Calculated properties

r2SCAN+rVV10//rev-vdW-DF2 run on reaction Ru(EtCp)2* → Ru(cyclo[C(CH2CH3)CCHCHCH])(EtCp)* + H* on Ru(10-15) precovered with 5.9 CO per nm², 1.69 nm² surface supercell (remark: the same calculation in rev-vdW-DF2 missed its lab check on clean surfaces' barriers; the barrier may be too low, as DFT didn't follow the whole path) finished: transition-state destabilisation relative to the clean surface, both energies referenced to the gas (positive = less stable) = -0.23 eV
RPBE//rev-vdW-DF2 run on reaction Ir(MeCp)(cod)* + O* → Ir(cyclo[CCH2CH2CHCHCH2CH2CH])(MeCp)* + OH* on Ir(111) precovered with 7.4 O per nm², 1.61 nm² cell, cod: 1,5-cyclooctadiene (remark: it binds differently on the clean surface; the clean surface's cell may differ in width) finished: transition-state destabilisation relative to the clean surface, both energies referenced to the gas (positive = less stable) = 0.28 eV
RPBE//rev-vdW-DF2 run on reaction Ni(dmap)2* → Ni(CH3N(CH3)CH2C(CH3)O)(dmap)* + H* on Al/Ni-terminated NiAl(110) precovered with 4.9 Al(CH3) per nm², 1.64 nm² cell, dmap: 1-dimethylamino-2-propoxide (remark: the barrier may be too high, as the path starts above the reactants' lowest state; the clean surface's cell may differ in width; the top lies below the separated reactants or products) finished: transition-state destabilisation relative to the clean surface, both energies referenced to the gas (positive = less stable) = 1.41 eV
r2SCAN+rVV10//rev-vdW-DF2 run on reaction CuI* + H* → Cu* + HI* on Al-terminated θ-CuAl2(001) precovered with 19.2 H per nm², 1.46 nm² surface supercell (remark: the same calculation in rev-vdW-DF2 missed its lab check on clean surfaces' barriers; the layer rearranges into a higher form than its reference, and a lower one may exist; the path's real top is probably higher; only an estimate, as no saddle converged; the clean surface's value is doubtful) finished: transition-state destabilisation relative to the clean surface, both energies referenced to the gas (positive = less stable) = -0.51 eV
r2SCAN+rVV10//rev-vdW-DF2 run on reaction NiCp2* → Ni(Cp)* + (Cp)* on Ni/Si-terminated NiSi(111) precovered with 7.8 Ni per nm², 1.54 nm² surface supercell (remark: the same calculation in rev-vdW-DF2 missed its lab check on clean surfaces' barriers; it binds differently on the clean surface; the clean surface's value is doubtful) finished: transition-state destabilisation relative to the clean surface, both energies referenced to the gas (positive = less stable) = -3.01 eV
r2SCAN+rVV10//rev-vdW-DF2 run on elementary step SiH₃Cl* → SiH₃* + Cl* on RuSi(110) (CsCl structure, Ru/Si termination) precovered with 13.4 O nm⁻², 0.97 nm² surface supercell (remark: the same calculation in rev-vdW-DF2 missed its lab check on clean surfaces' barriers; the layer has a lower arrangement that the search missed; the barrier may be too high, as the path starts above the reactants' lowest state; the surface itself rearranges; counts from the reactant's rearranged layer; the top may be too high, as its layer is in a higher form than the reactant's; may include a further rebuilding of the surface; it binds differently on the clean surface) finished: transition-state destabilisation relative to the clean surface, both energies referenced to the gas (positive = less stable) = 3.09 eV
RPBE//rev-vdW-DF2 run on MoO₂* dissociation to MoO* + O* over Si-precovered, Si-terminated tetragonal MoSi₂(112) (16.9 adatoms/nm²), 1.24 nm² surface supercell (remark: the layer has a lower arrangement that the search missed; the barrier may be far too high, as the path may not begin at the reactant's lowest pose; the saddle has no imaginary mode on a rigid slab; the surface itself rearranges; counts from the reactant's rearranged layer; the clean surface was searched harder than the layer) finished: transition-state destabilisation relative to the clean surface, both energies referenced to the gas (positive = less stable) = -0.75 eV
optB88-vdW//rev-vdW-DF2 run on the reaction MoO2I2* + B* → MoO2I* + BI* on Mo(321) precovered with 16.2 B per nm², 1.11 nm² cell (remark: the same calculation in rev-vdW-DF2 missed its lab check on clean surfaces' barriers; the search may have missed a lower arrangement of the layer; the clean surface's value is doubtful) finished: transition-state destabilisation relative to the clean surface, both energies referenced to the gas (positive = less stable) = 3.66 eV
RPBE//rev-vdW-DF2 run on reaction Ti(N(CH3)2)2Cl2* → Ti(CH3NCH2)(N(CH3)2)Cl2* + H* on Si-terminated C54-TiSi2(111) precovered with 5.1 I per nm², 1.36 nm² surface supercell (remark: it binds differently on the clean surface) finished: transition-state destabilisation relative to the clean surface, both energies referenced to the gas (positive = less stable) = 0.44 eV
optB88-vdW//rev-vdW-DF2 run on decomposition of AlI* to Al* and I* on the (110) surface of CoAl, Al/Co-terminated and precovered with 6.6 O per nm², 0.91 nm² surface supercell (remark: the same calculation in rev-vdW-DF2 missed its lab check on clean surfaces' barriers; the clean surface's value is doubtful) finished: transition-state destabilisation relative to the clean surface, both energies referenced to the gas (positive = less stable) = -0.29 eV
r2SCAN+rVV10//rev-vdW-DF2 run on dissociation of adsorbed SiCl₄ into SiCl₃* and Cl* on Si-terminated CoSi₂(111) bearing 0.7 ⁱPr-DAD per nm², 1.49 nm² cell, iPr-dad: 1,4-diisopropyl-1,4-diazabutadiene (remark: the same calculation in rev-vdW-DF2 missed its lab check on clean surfaces' barriers; the clean surface's cell may differ in width; it binds differently on the clean surface) finished: transition-state destabilisation relative to the clean surface, both energies referenced to the gas (positive = less stable) = -0.05 eV
rev-vdW-DF2 run on reaction Rh(acac)(cod)* → Rh(cyclo[CCH2CH2CHCHCH2CH2CH])(acac)* + H* on Rh(211) precovered with 7.9 O per nm², 1.78 nm² cell, acac: acetylacetonate, cod: 1,5-cyclooctadiene (remark: this method missed its lab check on clean surfaces' barriers; the surface itself rearranges; the clean surface was searched harder than the layer; it binds differently on the clean surface) finished: transition-state destabilisation relative to the clean surface, both energies referenced to the gas (positive = less stable) = 2.62 eV
RPBE//rev-vdW-DF2 run on the reaction TaBr5* → TaBr4* + Br* on Al-terminated Al3Ta(110) precovered with 7.2 Br per nm², 1.4 nm² cell (remark: the layer has a lower arrangement that the search missed; the surface itself rearranges; the layer rearranges into a higher form than its reference, and a lower one may exist; may include a further rebuilding of the surface; only an estimate, as no saddle converged; it binds differently on the clean surface) finished: transition-state destabilisation relative to the clean surface, both energies referenced to the gas (positive = less stable) = 2.41 eV
RPBE//rev-vdW-DF2 run on reaction TiCpCl3* → TiCpCl2* + Cl* on Al-terminated γ-TiAl(110) precovered with 6.6 H per nm², 1.37 nm² surface supercell (remark: counts from the reactant's rearranged layer; the top may be too high, as its layer is in a higher form than the reactant's; it binds differently on the clean surface; the clean surface's value is doubtful) finished: transition-state destabilisation relative to the clean surface, both energies referenced to the gas (positive = less stable) = -0.67 eV
RPBE//rev-vdW-DF2 run on elementary step IrF₆* → IrF₅* + F* on IrAl(110) (Al/Ir termination, C₂H₅ precoverage 3.9 nm⁻²), 1.02 nm² surface supercell (remark: the clean surface's value is doubtful) finished: transition-state destabilisation relative to the clean surface, both energies referenced to the gas (positive = less stable) = 0.10 eV
RPBE//rev-vdW-DF2 run on elementary step Si₂H₆* → SiH₃SiH₂* + H* on the Co/Si-terminated CoSi(100) surface precovered by 0.6 iPr-dad nm⁻², 1.56 nm² cell, iPr-dad: 1,4-diisopropyl-1,4-diazabutadiene (remark: the clean surface's value is doubtful; the clean surface's cell may differ in width) finished: transition-state destabilisation relative to the clean surface, both energies referenced to the gas (positive = less stable) = 0.13 eV